TiTaO₄ in P1̄ by r2SCAN+U => turn angle per unit length of the magnetic spiral 297 ° per nm, pitch length of the magnetic spiral 12 Å
Cu₂Co₃O₅ in Pc by r2SCAN+U => turn angle per unit length of the magnetic spiral 447 ° per nm, departure from collinearity between the closest mutually rotated neighbouring moments in the spiral 58 deg
CuMgO₂ in C2/m by r2SCAN+U (remark: with a gain too small to trust) => turn angle per unit length of the magnetic spiral 307 ° per nm, pitch length of the magnetic spiral 12 Å, departure from collinearity between the closest mutually rotated neighbouring moments in the spiral 82 deg
FeRu₅Al₄ in P4/mmm by r2SCAN meta-GGA => turn angle per unit length of the magnetic spiral 338 ° per nm, pitch length of the magnetic spiral 11 Å, departure from collinearity between the closest mutually rotated neighbouring moments in the spiral 71 deg
MnCoAl2 in Cmcm by r2SCAN meta-GGA => turn angle per unit length of the magnetic spiral 479 ° per nm, pitch length of the magnetic spiral 8 Å, departure from collinearity between the closest mutually rotated neighbouring moments in the spiral 66 deg
Ni₂SnO₄ in Fd3̄m by r2SCAN+U (remark: with a gain too small to trust) => turn angle per unit length of the magnetic spiral 351 ° per nm, pitch length of the magnetic spiral 10 Å, departure from collinearity between the closest mutually rotated neighbouring moments in the spiral 75 deg
copper monoxide in P4₂/mmc by r2SCAN+U (remark: with a gain too small to trust) => turn angle per unit length of the magnetic spiral 503 ° per nm, pitch length of the magnetic spiral 7 Å, departure from collinearity between the closest mutually rotated neighbouring moments in the spiral 86 deg